Task: estimate the r²SCAN+rVV10 result for O/NiAl(110) with 26.0 O atoms nm⁻² adsorbed on the originally clean surface (surface area of 0.92 nm² per cell) (remark: a rebuilt layer, which a real surface needn't reach; from a provisional projection).
Answer: mean ICOHP of the intact back bonds to Al after the modification (surface Ni bonded to 1 O of the added atoms) -1.20 eV